Calculated properties

Formula; Symmetry; Theory; Result
Y₆SnS₅; #12; r2SCAN; "avg. Bader charge (Y) 1.74 e; avg. Bader charge (Sn) -2.00 e; avg. Bader charge (S) -1.68 e"
Mg₁₂AuIn₃; #123; r2SCAN; "avg. Bader charge (Mg) 1.17 e; avg. Bader charge (Au) -4.15 e; avg. Bader charge (In) -3.30 e"
PtIn₈O₈; #225; r2SCAN; "avg. Bader charge (Pt) -1.43 e; avg. Bader charge (In) 1.48 e; avg. Bader charge (O) -1.30 e"
YZr4O9; P1; r2SCAN; "avg. Bader charge (Y) 2.24 e; avg. Bader charge (Zr) 2.55 e; avg. Bader charge (O) -1.38 e"
AgAu₄Sb; #65; r2SCAN; "avg. Bader charge (Ag) 0.26 e; avg. Bader charge (Au) -0.23 e; avg. Bader charge (Sb) 0.67 e"
Sc₄IrSb; #11; r2SCAN; "avg. Bader charge (Sc) 1.25 e; avg. Bader charge (Ir) -2.93 e; avg. Bader charge (Sb) -2.05 e"
CsTlSn₂Cl₆; #15; r2SCAN+rVV10; "avg. Bader charge (Cs) 0.88 e; avg. Bader charge (Tl) 0.74 e; avg. Bader charge (Sn) 1.27 e; avg. Bader charge (Cl) -0.69 e"
Mg₂PtGa₂; #12; r2SCAN; "avg. Bader charge (Mg) 1.58 e; avg. Bader charge (Pt) -2.14 e; avg. Bader charge (Ga) -0.51 e"